HSE06 on r²SCAN+rVV10 geometries predicts that zinc blende GaN with Sc on 58.3% of the cation sites (stress-free, one quasi-random Sc28Ga20N48 cell) (remark: this method missed its lab check) has a calculated energy gap (counting any defect levels) of 3.9 eV.
HSE06 on r²SCAN+rVV10 geometries gives (Y, Ga)-codoped ZrO$_2$ in the antipolar Pbca structure (6.25% and 6.25% cation substitution, respectively, with compensating vacancies at 3.12% of O sites) (0 GPa, Zr$_{28}$Y$_2$Ga$_2$O$_{62}$ quasirandom supercell, single configuration) (remark: not checked against measurements) a calculated energy gap (counting any defect levels) of 5.2 eV.
HSE06 on r²SCAN+rVV10 geometries predicts that rutile TiO2 with 1 Ca for Ti and 1 O vacancy in 16 formula units (lowest arrangement found, stress-free, space group Fmm2) (remark: not checked against measurements; the rutile cell can't hold a distortion that may lower it) has a calculated energy gap of 3.6 eV.
HSE06 on r²SCAN+rVV10 geometries gives wurtzite-structure GaN with 25% of its cation sites occupied by La (0 GPa, one Ga$_{36}$La$_{12}$N$_{48}$ quasirandom supercell, lowest of the unconstrained ferroelectric switching paths found, 48 formula units) a calculated energy gap (at the transition state) of 2.3 eV.
HSE06 on r²SCAN+rVV10 geometries predicts that orthorhombic antipolar ZrO$_2$ (space group No. 61, Pbca) containing yttrium on 6.25% of its cation sites and charge-balancing oxygen vacancies on 1.56% of its O sites (epitaxial constraint: polar phase (111), biaxial strain 0%, orientation of lowest energy for this phase, 1 SQS, Zr$_{30}$Y$_2$O$_{63}$) (remark: not checked against measurements) has a calculated energy gap (counting any defect levels) of 4.9 eV.
HSE06 on r²SCAN+rVV10 geometries gives zinc blende GaN co-doped with 33.3% Mg and 16.7% Nb on the cation sites (0 GPa, Ga$_{24}$Mg$_{16}$Nb$_8$N$_{48}$ quasirandom supercell, single configuration) (remark: this method missed its lab check) a calculated energy gap (counting any defect levels) of 1.6 eV.
DFT-PBEsol gives monoclinic (P21/c) HfO2 with Sr on 6.25% of the cation sites and compensating vacancies on 3.12% of the O sites, with the dopants filling adjacent cation planes in turn, normal to the polar phase's c axis (stress-free, Hf30Sr2O62 cell) (remark: not checked against measurements) a calculated energy gap (counting any defect levels) of 3.9 eV.
HSE06 on r²SCAN+rVV10 geometries gives an (010)-oriented 180° domain boundary in polar orthorhombic ZrO$_2$, space group Pca2_1 (with the tetragonal pattern reversed and the polar layers in register, which is locally Pbca, strained across the polar axis by -1.5% along a and 0% along b) (remark: not checked against measurements) a calculated energy gap (of a single domain, on the supercell's k-mesh) of 5.6 eV, a calculated energy gap (with the walls, on the supercell's k-mesh) of 5.5 eV, a ΔE$_v$ (relative to single domain) of -0.01 eV and a conduction band edge relative to a single domain's of -0.08 eV.
HSE06 on r²SCAN+rVV10 geometries gives wurtzite-structure AlN with 33.3% of its cation sites occupied by In ((0001)-oriented film at -1% epitaxial strain, biaxial, one Al$_{32}$In$_{16}$N$_{48}$ special quasirandom structure, uniform switching through the hexagonal layered (h-BN-type) phase) a calculated energy gap (at the transition state) of 3.1 eV.
DFT (LDA) gives wurtzite-structure AlN with 33.3% of its cation sites occupied by Lu (film orientation (0001), +2% biaxial strain, Al$_{32}$Lu$_{16}$N$_{48}$ simulation cell, one quasi-random structure) (remark: the same calculation in HSE06 missed its lab check) a calculated energy gap (counting any defect levels) of 2.8 eV.
HSE06 on r²SCAN+rVV10 geometries predicts that Ga-substituted Al$_{0.75}$Sc$_{0.25}$N in the layered hexagonal phase, kept flat, with Ga at 16.7% cation-site occupancy (epitaxial constraint: wurtzite-phase (0001), biaxial strain 0%, single quasirandom configuration, Al$_{28}$Sc$_{12}$Ga$_8$N$_{48}$) (remark: this method missed its lab check) has a calculated energy gap (counting any defect levels) of 3.0 eV.
r²SCAN+rVV10 predicts that t-phase HfO$_2$ (P42/nmc) with 12.5% Al (cation-site basis) and 3.12% compensating O vacancies (O-site basis) (epitaxial constraint: polar phase (001), biaxial strain -2%, orientation of lowest energy for this phase, 1 SQS, Hf$_{28}$Al$_4$O$_{62}$) (remark: not checked against measurements; the tetragonal cell is distorted, and is tetragonal only on average) has a calculated energy gap (counting any defect levels) of 4.7 eV.
DFT (LDA) gives cerium-doped Hf$_{0.5}$Zr$_{0.5}$O$_2$, monoclinic P21/c polymorph, 6.25% cation-site doping (epitaxial constraint: polar phase (111), biaxial strain +1%, orientation of lowest energy for this phase, 1 SQS, Hf$_{15}$Zr$_{15}$Ce$_2$O$_{64}$) (remark: not checked against measurements) a calculated energy gap (counting any defect levels) of 2.4 eV.
hybrid DFT (HSE06) gives wurtzite Al0.75Sc0.25N with La on 4.17% of the cation sites (stress-free, one quasi-random Al34Sc12La2N48 cell) (remark: this method missed its lab check) a calculated energy gap (counting any defect levels) of 4.3 eV.
HSE06 on r²SCAN+rVV10 geometries gives brookite TiO2 with 1 Ge for Ti in 16 formula units (stress-free, space group P1) (remark: not checked against measurements; the brookite cell's phonons weren't tested) a calculated energy gap of 3.9 eV.
HSE06 on r²SCAN+rVV10 geometries predicts that Pca2₁ Hf$_{0.5}$Zr$_{0.5}$O$_2$ with 3.12% Mg on cation sites, compensated by vacancies on 1.56% of O sites (stress-free boundary conditions, one quasirandom Zr$_{16}$Hf$_{15}$MgO$_{63}$ simulation cell, whole-cell polarization switching that swaps polar and spacer layers) (remark: another path to the same state is lower) has a calculated energy gap (at the transition state) of 5.5 eV.
DFT (r2SCAN) gives antipolar orthorhombic (Pbca) HfO$_2$ doped with 6.25 cat.% Ti (epitaxial constraint: polar phase (111), biaxial strain -1%, orientation of lowest energy for this phase, 1 SQS, Hf$_{30}$Ti$_2$O$_{64}$) (remark: not checked against measurements) a calculated energy gap (counting any defect levels) of 3.4 eV.
HSE06 on r²SCAN+rVV10 geometries predicts that anatase TiO2 with 5 Zr for Ti in 8 formula units (one quasi-random cell, stress-free, space group P2) (remark: not checked against measurements) has a calculated energy gap of 4.4 eV.
HSE06 on r²SCAN+rVV10 geometries gives wurtzite GaN with Mg on 4.17% of the cation sites and O on 4.17% of the anion sites (stress-free, one quasi-random Ga46Mg2N46O2 cell) (remark: this method missed its lab check) a calculated energy gap (counting any defect levels) of 3.2 eV.
HSE06 on r²SCAN+rVV10 geometries gives Pca21-phase Hf$_{0.5}$Zr$_{0.5}$O$_2$ doped with 3.12% Y and 3.12% Ga (cation-site basis) and containing 1.56% compensating O vacancies (O-site basis) (zero pressure, single Hf$_{15}$Zr$_{15}$YGaO$_{63}$ SQS realization, uniform (no nucleation or domain walls) switching via Pbcm with through-plane O displacement past the cations) a calculated energy gap (at the transition state) of 5.0 eV.
DFT-PBEsol predicts that antipolar orthorhombic (Pbca) HfO2 with Ba on 3.12% of the cation sites and compensating vacancies on 1.56% of the O sites (clamped to the polar phase's (111) plane at +1% biaxial strain, in its own lowest orientation, one quasi-random Hf31BaO63 cell) (remark: not checked against measurements) has a calculated energy gap (counting any defect levels) of 4.1 eV.
HSE06 on r²SCAN+rVV10 geometries gives Ti:HfO$_2$ in the non-polar Pbcn phase, 9.38% Ti on cation sites (0 GPa, Hf$_{29}$Ti$_3$O$_{64}$ quasirandom supercell, single configuration) (remark: not checked against measurements) a calculated energy gap (counting any defect levels) of 5.3 eV.
hybrid DFT (HSE06) gives the tetragonal polymorph of ZrO$_2$ (P42/nmc) with 3.12% of its cation sites taken by Ge and 3.12% by Ti (0 GPa, Zr$_{30}$GeTiO$_{64}$ quasirandom supercell, single configuration) (remark: not checked against measurements) a calculated energy gap (counting any defect levels) of 5.2 eV.
HSE06 on r²SCAN+rVV10 geometries predicts that a 3-layer stack of MoSi2N4 in AbBcBbA CaAbAaC AbBcBbA stacking (stacking sequence read from the bottom up, capital letters denote anions) (remark: not checked against measurements) has a calculated energy gap of 2.2 eV.